Neutral tellurium on the germanium site in a sheet of GeSb₂Te₄ (supercell size: 28 atoms, reference: pure elements) was studied in optB86b-vdW (remark: doubtful: it includes the strain energy of another functional's geometry), where its formation energy equals 0.82 eV.
The neutral arsenic vacancy in GaAs (32-site supercell, μ_As at the As-rich limit) was studied in GGA-PBEsol (remark: doubtful: it includes the strain energy of another functional's geometry), where its formation energy equals 3.51 eV.
Within MACE-MPA-0 (machine-learned potential), the neutral nitrogen vacancy (site 4 of 8) in C₃Si₃N₈ (space group Pm) (supercell size: 42 atoms, reference: pure elements) is found to have a formation energy of -0.08 eV.
Within r²SCAN, a neutral In vacancy in rock-salt InN (space group Fm-3m) (32-atom cell, N-rich) (remark: doubtful: it includes the strain energy of another functional's geometry) is found to have a formation energy of 4.64 eV.
The neutral nitrogen vacancy (site 2 of 2) in Nb₂CN (space group P3̄m1) (supercell size: 48 atoms, reference: pure elements) was studied in GGA-PBEsol, where its formation energy equals 3.16 eV.
Within GGA-PBEsol, a neutral Cl vacancy (6-fold site) in MgAg6Cl8 (space group Fm-3m) (30-atom cell, from the pure elements) is found to have a formation energy of 1.43 eV.
The neutral aluminum vacancy (site 2 of 2) in Al₂Ga₃InN₆ (space group Cm) (supercell size: 36 atoms, reference: pure elements) was studied in PBE+D3 (remark: doubtful: it includes the strain energy of another functional's geometry), where its formation energy equals 9.19 eV.
Within optB88-vdW, a neutral tellurium interstitial in ordered Zn₀.₅Cd₀.₅Te (space group I4̄2d) (supercell size: 32 atoms, reference: pure elements) (remark: doubtful: it includes the strain energy of another functional's geometry) is found to have a formation energy of 2.46 eV.
Within GGA-PBE, a neutral lanthanum interstitial in Nb₂YLaO₈ (space group C2) (supercell size: 24 atoms, reference: pure elements) is found to have a formation energy of 3.69 eV.
A neutral Ga vacancy in GaAlN2 (space group Pmc21) (32-atom cell, from the pure elements) was studied in r²SCAN (remark: doubtful: it includes the strain energy of another functional's geometry), where its formation energy equals 7.35 eV.
Within GGA-PBE, the neutral carbon vacancy (site 1 of 2) in TaC (space group P6₃mc) (32-site supercell, μ_Ta at the Ta-rich limit) is found to have a formation energy of 1.21 eV.
Within r2SCAN+D3(BJ), neutral zirconium on the titanium site in ordered Zr₀.₅Ti₀.₅Se₂ (space group P2/m) (supercell size: 24 atoms, reference: pure elements) (remark: doubtful: it includes the strain energy of another functional's geometry) is found to have a formation energy of -0.67 eV.
Within PET-OMAD-S (machine-learned potential), a neutral Cu interstitial in zinc-blende GaBi (space group F-43m) (32-atom cell, Ga-rich) is found to have a formation energy of 0.86 eV.
The neutral germanium vacancy (next to 4 Si) in ordered Sn₀.₁₂₅Si₀.₃₇₅Ge₀.₅ (space group Amm2) (-2% biaxial (001) strain, 32-atom supercell, elemental reference states) was studied in vdW-DF-C09 (remark: doubtful: it includes the strain energy of another functional's geometry), where its formation energy equals 3.06 eV.
Within RPBE, the neutral cadmium vacancy in ordered Mg₀.₂₅Cd₀.₂₅Hg₀.₂₅Zn₀.₂₅Te (space group I4̄) (supercell size: 32 atoms, reference: pure elements) (remark: doubtful: it includes the strain energy of another functional's geometry) is found to have a formation energy of 1.65 eV.
A neutral lanthanum interstitial in LaCe₂O₃ (space group P3̄m1) (supercell size: 24 atoms, reference: pure elements) was studied in MACE-MPA-0 (machine-learned potential), where its formation energy equals 6.98 eV.
A neutral Mg vacancy (next to 3 Ge and 9 Mg) in Mg5Ge (space group R32) (24-atom cell, Mg-rich) was studied in r²SCAN (remark: doubtful: it includes the strain energy of another functional's geometry), where its formation energy equals 0.33 eV.
Neutral silicon on the germanium site (site 1 of 5) in ordered Si₀.₅Ge₀.₅ (space group Cm) (30-site supercell, μ_Ge at the Ge-rich limit) was studied in r²SCAN (remark: doubtful: it includes the strain energy of another functional's geometry), where its formation energy equals -0.01 eV.
Within GGA-PBEsol, a neutral silver interstitial in Ag₂S (space group Cmcm) (in-plane strain: -1% biaxial, plane: (001), cell size: 24 atoms, μ_S at the S-rich limit) is found to have a formation energy of 0.85 eV.
Within r²SCAN, the neutral gallium vacancy in AlGaMg₃O₆ (space group R3m) (supercell size: 44 atoms, reference: pure elements) is found to have a formation energy of 9.34 eV.
Within r²SCAN, a neutral K vacancy in KHg2 (space group Imma) (24-atom cell, K-rich) is found to have a formation energy of 1.29 eV.
Within r²SCAN, the neutral titanium vacancy in TiN (space group I4/mmm) (in-plane strain: +0.75% biaxial, plane: (001), cell size: 54 atoms, μ_Ti at the Ti-rich limit) (remark: doubtful) is found to have a formation energy of 3.06 eV.
Within PBE+D3(BJ), a neutral I vacancy in LaIBr (space group P-6m2) (24-atom cell, from the pure elements) is found to have a formation energy of 3.59 eV.
Within r²SCAN, the neutral barium vacancy in EuBaSi₄ (space group P3̄m1) (supercell size: 24 atoms, reference: pure elements) (remark: doubtful: it includes the strain energy of another functional's geometry) is found to have a formation energy of 2.76 eV.